Calculations on GeHfO₃ (No. 160) with r2SCAN meta-GGA (remark: without LO-TO splitting) yield a highest Γ-point phonon frequency of 662 1/cm.